Formula	Case	Method	Remark	Result
bare α-quartz SiO2(0001) closed by siloxane bridges	etch step (*O)3SiF + H2O(g) → (*O)2SiF(OH) + *OH (H2O breaking the Si-O back bond; once the site has reacted with 1 HF), 1.44 nm² cell	RPBE//r2SCAN+rVV10	not checked against measurements	adsorption energy E_ads before reaction (negative = exothermic) 0.04 eV; reaction energy from separated reactants to product 0.42 eV; E(product) − E(separated reactants) at the best site found 0.31 eV
clean GaAs(110), strained by −1.5% in its plane	reaction AsH3(g) → AsH2* + H* (dissociative adsorption; AsH2 goes to the Ga atom and H to the As atom) at two bonded surface atoms (bare Ga and bare As), 1.31 nm² cell	r2SCAN+rVV10	not checked against measurements	E_ads before reaction (negative = bound) -0.65 eV; reaction energy relative to the separated reactants -0.15 eV; E(product, best site found) − E(separated reactants) -0.73 eV
HfF4 (100)	ligand transfer F* + SiCl4 → Cl* + SiFCl3, which hands Cl to a top Hf atom (originally bonded to 6 F; already with 1 Cl in place of as many F), 1.52 nm² cell	HSE06-D3(BJ)//r2SCAN+rVV10	not checked against measurements	E_ads before reaction (negative = bound) -0.58 eV; reaction energy from the separated reactants to the separated products 0.05 eV; ΔE_rxn (separated reactants → adsorbed products, before desorption) -0.46 eV; energy change on desorption of the gaseous product 0.50 eV
amorphous Si2N2O with NH2, OH and NH surface densities of 1.7, 3.4 and 3.4 nm⁻², respectively	etch step (*NH)2(*O)Si(OH) + HCl(g) → (*NH)2(*O)SiCl + H2O(g) (HCl replacing OH), at the Si that starts bonded to O at 1.62, O at 1.66, N at 1.70 and N at 1.73 Å, whose 1.62 Å bond breaks, 1.18 nm² cell	r2SCAN+rVV10	not checked against measurements; a proton is already shared or passed in the adsorbed state; one patch of a glass that a learned potential made; one site of one small amorphous model; the surface is metastable, as it has a lower form	adsorption energy E_ads before reaction (negative = exothermic) -0.85 eV
Ge(110), with one H on each top Ge atom	etch step (*Ge)(*GeH)2GeBr + Br2(g) → (*GeH)2GeBr2 + *GeBr (Br2 breaking the Ge-Ge back bond), 1.36 nm² cell	HSE06-D3(BJ)//r2SCAN+rVV10	not checked against measurements	E_ads before reaction (negative = bound) -0.42 eV; reaction energy from the separated reactants to the product -1.37 eV
otherwise H-covered Si(110)	reaction SiH2Cl2(g) → SiH2Cl* + Cl* (dissociative adsorption) at two top atoms that face each other across a trough (bare Si and bare Si), 1.25 nm² cell	rev-vdW-DF2//r2SCAN+rVV10	not checked against measurements	E_ads before reaction (negative = bound) -0.30 eV; reaction energy relative to the separated reactants -2.35 eV
chlorinated α-Al2O3(0001) carrying 5.1 terminal Cl and 5.1 μ-OH groups per nm²	reaction O-H* + SiH2Cl2 → O-SiH2Cl* + HCl (first ligand exchange), 1.37 nm² cell	r2SCAN+rVV10	not checked against measurements	adsorption energy E_ads of the reactant (negative = exothermic) -0.25 eV; reaction energy from separated reactants to separated products 1.78 eV; ΔE from infinitely separated reactants to infinitely separated products for the best of the sites tested 0.90 eV; energy of the adsorbed products relative to the separated reactants, prior to desorption 1.54 eV; energy required to desorb the gaseous product 0.24 eV
(10-10) surface of fluorinated wurtzite-type ZnO, 11.9 F atoms/nm²	ligand transfer F* + BF2Cl → Cl* + BF3, which hands Cl to a top Zn atom (originally bonded to 4 F and 1 O), 1.34 nm² cell	rev-vdW-DF2//r2SCAN+rVV10	not checked against measurements; the surface is metastable, as it has a lower form	E_ads before reaction (negative = bound) -0.75 eV; reaction energy from the separated reactants to the separated products -1.12 eV; ΔE_rxn (separated reactants → adsorbed products, before desorption) -1.69 eV; energy change on desorption of the gaseous product 0.57 eV
bare Re(0001) surface	reaction WCl5 → WCl4* + Cl* (dissociative adsorption), 1.05 nm² cell	r2SCAN+rVV10	not checked against measurements	E_ads before reaction (negative = bound) -5.03 eV; reaction energy relative to the separated reactants -5.13 eV; E(product, best site found) − E(separated reactants) -5.85 eV
LaF3(0001)	ligand transfer F* + Al(CH3)3 → CH3* + AlF(CH3)2, which hands CH3 to a top La atom (originally bonded to 9 F; already with 1 CH3 in place of as many F), 1.33 nm² cell	RPBE//r2SCAN+rVV10	not checked against measurements	E_ads before reaction (negative = bound) -0.11 eV; ΔE_rxn (separated reactants → adsorbed products, before desorption) 1.03 eV
hydrogen-terminated 4H-SiC(0001) with one Si-H bond per top-layer Si atom	etch step (*C)3Si• + CH3F(g) → (*C)3SiF + CH3(g) (the dangling bond taking F from CH3F), 0.98 nm² cell	HSE06-D3(BJ)//r2SCAN+rVV10 with a CCSD(T) cluster correction	not checked against measurements; on the hexagonally stacked one of this polytype's two terraces	adsorption energy E_ads before reaction (negative = exothermic) -0.12 eV; reaction energy from separated reactants to separated products -1.92 eV; ΔE (separated reactants → adsorbed products) -2.04 eV; E_des of the gaseous product 0.12 eV
strained H/GaN(0001) (ε_∥ = −1.5%, H-covered away from the active site)	reaction NH3(g) + CH3* → NH2* + CH4(g) (exchange with a surface group; the molecule's H atom bonds to the surface group's C atom, and the rest of the molecule stays on the surface) at a surface Ga atom, H on three top atoms in four, a neighbouring Ga bears H, 1.02 nm² cell	rev-vdW-DF2//r2SCAN+rVV10	not checked against measurements	E_ads before reaction (negative = bound) -1.74 eV; reaction energy from separated reactants to separated products -0.77 eV; ΔE_rxn from the separated reactants to the adsorbed products, prior to desorption -0.52 eV
NH2/NH-terminated β-Si3N4(0001) (6.0 and 6.0 nm⁻², respectively)	reaction N-AlMeCl* + N2H4 → N-AlCl(NHNH2)* + CH4 (co-reactant's ligand exchange; following N-H* + AlMe2Cl → N-AlMeCl* + CH4; the grafted Al is bonded to one N and two NH2 of the surface), 1.50 nm² cell	HSE06-D3(BJ)//r2SCAN+rVV10	not checked against measurements	adsorption energy E_ads of the reactant (negative = exothermic) -0.54 eV; reaction energy from separated reactants to separated products -0.66 eV; ΔE from infinitely separated reactants to infinitely separated products for the best of the sites tested -0.99 eV; energy of the adsorbed products relative to the separated reactants, prior to desorption -0.83 eV; energy required to desorb the gaseous product 0.17 eV
bare monoclinic ZrO2(001)	etch step CF3I(g) → CF3 (on 1 O and 1 Zr) + I (on 2 Zr), with the surface's O-Zr formed (CF3I breaking its C-I bond), 1.07 nm² cell	r2SCAN+rVV10	not checked against measurements; the surface is metastable, as it has a lower form	E_ads before reaction (negative = bound) -0.74 eV; reaction energy from the separated reactants to the product -2.81 eV
pristine rutile TiO2(110)	etch step *TiF + HF(g) → *TiF-F + H (on 1 O) (HF splitting its H-F bond; once the site has reacted with 1 HF), 1.15 nm² cell	HSE06-D3(BJ)//r2SCAN+rVV10	not checked against measurements; sensitive to the slab's thickness	E_ads before reaction (negative = bound) -0.81 eV; reaction energy from the separated reactants to the product -0.18 eV
bixbyite Y2O3(111) ALD starting surface with 3.1 bridging hydroxyls (OH) per nm²	reaction O-H* + YCp3 → O-Y(C5H5)2* + CpH (first ligand exchange), 1.94 nm² cell	ωB97M-V//r2SCAN+rVV10	not checked against measurements	E_ads before reaction (negative = bound) -1.65 eV; reaction energy from separated reactants to separated products -0.75 eV; E_rxn at the most stable site found (separated products vs. separated reactants) -0.81 eV; ΔE_rxn from the separated reactants to the adsorbed products, prior to desorption -1.26 eV; ΔE_des of the gaseous product 0.51 eV
hydroxylated MgO(111), with 13.1 bridging OH per nm²	reaction O-H* + ZnEt2 → O-ZnEt* + C2H6 (first ligand exchange), 0.91 nm² cell	RPBE//r2SCAN+rVV10	not checked against measurements	adsorption energy E_ads of the reactant (negative = exothermic) 0.44 eV; reaction energy from separated reactants to separated products -0.62 eV; energy of the adsorbed products relative to the separated reactants, prior to desorption -0.41 eV; energy required to desorb the gaseous product -0.21 eV
AlN(10-10) with adsorbed OH (one per top Al) and H (one per top N)	reaction O-H* + Si2Cl6 → O-Si(SiCl3)Cl2* + HCl (first ligand exchange; SiCl3 = trichlorosilyl), 0.93 nm² cell	RPBE//r2SCAN+rVV10	not checked against measurements	E_ads before reaction (negative = bound) 0.77 eV; reaction energy from separated reactants to separated products 0.21 eV; E_rxn at the most stable site found (separated products vs. separated reactants) 0.25 eV; ΔE_rxn from the separated reactants to the adsorbed products, prior to desorption 0.75 eV; ΔE_des of the gaseous product -0.54 eV
InAs(001)-β2(2×4), clean	reaction HCl(g) → Cl* + H* (dissociative adsorption) at the two atoms of one dimer (bare As and bare As), the dimer is a top one, 2.96 nm² cell	r2SCAN+rVV10	not checked against measurements	E_ads before reaction (negative = bound) -0.35 eV; reaction energy relative to the separated reactants 0.50 eV
bare Cu(111) surface	reaction CCTBA → CO* + C11H10Co2O5* (dissociative adsorption), 0.88 nm² cell	r2SCAN+rVV10	not checked against measurements; a bond of the adsorbed molecule has already changed	E_ads before reaction (negative = bound) -1.39 eV
fluorinated (111) surface of cubic bixbyite In2O3, 3.4 F atoms/nm²	ligand transfer F* + Sn(acac)2 → acac* + SnF(acac), which hands acac to a top In atom (originally bonded to 3 O and 3 F), 1.78 nm² cell	HSE06-D3(BJ)//r2SCAN+rVV10	not checked against measurements; the reagent may bind far more strongly at the surface's O	E_ads before reaction (negative = bound) -1.59 eV
bare Ag(111)	etch step CHF3(g) → CHF2 (on 1 Ag) + F (on 3 Ag) (CHF3 breaking its C-F bond), 1.15 nm² cell	RPBE//r2SCAN+rVV10	not checked against measurements	E_ads before reaction (negative = bound) 0.16 eV; reaction energy from the separated reactants to the product 1.66 eV
bare Ni(111) surface	etch step CF4(g) → CF3 (on 1 Ni) + F (on 3 Ni) (CF4 breaking its C-F bond), 0.83 nm² cell	r2SCAN+rVV10	not checked against measurements	E_ads before reaction (negative = bound) -0.23 eV; reaction energy from the separated reactants to the product -0.81 eV
otherwise H-covered Ge(001)-2×1	reaction Si2H6(g) → SiH3* + SiH3* (dissociative adsorption; SiH3 goes to the Ge atom and SiH3 to the Sn atom) at neighbouring atoms of two dimers in one row (bare Ge and bare Sn), 2.56 nm² cell	RPBE//r2SCAN+rVV10	not checked against measurements	E_ads before reaction (negative = bound) 0.23 eV; reaction energy relative to the separated reactants -1.06 eV